First-principles data

1. a-SiO2 (4.1 F/nm²), etch step (*O)SiF3 + CF2(g) → SiF3-CF2-*O (CF2 inserting into the Si-O back bond; once the site has reacted with 2 HF), initial bond lengths at the reacting Si: Si–F 1.56, 1.57 and 1.57, Si–O 1.60 Å, cleaved bond 1.60 Å, 1.45 nm² supercell: transition-state theory on r2SCAN+rVV10 (remark: this method missed its lab check on barriers; one patch of a glass that a learned potential made; one site of one small amorphous model; the surface is metastable, as it has a lower form) log base 10 of the number of barrier crossings per second per open site from the gas at 25 °C and 1 Torr -8.7, log base 10 of the number of barrier crossings per second per open site from the gas at 250 °C and 1 Torr -5.1, log base 10 of the number of barrier crossings per second per open site from the gas at 600 °C and 1 Torr -3.0, log10 k (k in s⁻¹, reaction from the adsorbed state, 25 °C) -3.2, log10 k (k in s⁻¹, reaction from the adsorbed state, 250 °C) 2.0, log10 k (k in s⁻¹, reaction from the adsorbed state, 600 °C) 4.8